Crystal	Space group	Case	Functional	Remark	Result
C6H3F3	C2/c, monoclinic	-	r²SCAN+D3(BJ)-ATM	doubtful	harmonic mean of the directional hole effective masses 6.691 m_0
V3Pd2Pt	P4/mmm	+2.4% uniaxial strain along [110]	DFT (PBEsol)	-	atomic volume 13.8 Å³/atom